formula, system, functional, remark, "log10 of the net rate per site in s⁻¹, ignoring competing reactions (150 °C)", "log10 of the net rate per site in s⁻¹, ignoring competing reactions (250 °C)", "log10 of the net rate per site in s⁻¹, ignoring competing reactions (350 °C)"
amorphous HfO2 with 6.7 OH per nm², "reaction O-H* + HfCpCl3 → O-Hf(C5H5)Cl2* + HCl (HfCpCl3 = trichloro(cyclopentadienyl)hafnium) at a full inhibitor layer of aniline (bound by aniline + OH* → C6H6N* + H2O; 4.2 per nm²), 1.19 nm² cell, gas at 10 Pa", transition-state theory on r2SCAN+rVV10, "not checked against measurements; a higher saddle may lie on the way; from a constrained structure, not a true saddle; one patch of a glass that a learned potential made; the products lie above the transition state; with estimated vibrations", -26.1, -21.6, -18.6